r²SCAN run on tetragonal Zn2CaAs2 [P4/nmm] finished: R(589 nm) = 42.29 %, refractive index at a wavelength of 589 nm = 3.367, k at 193 nm = 1.902
r²SCAN run on HgPbZn2Te4 [C2/m] finished: D(E) averaged from about 0.2 eV below to about 0.2 eV above E_F = 0.305 states/eV per atom
GGA-PBEsol run on CoGe2 [P42/mnm] finished: mean atomic volume = 16.3 Å3/atom
LDA (VWN) run on zinc-blende BeS, (001) biaxial strain, ε_∥ = +2%, ε_⊥ = 0 finished: direction-averaged hole mass m_h (harmonic mean) = 0.498 m₀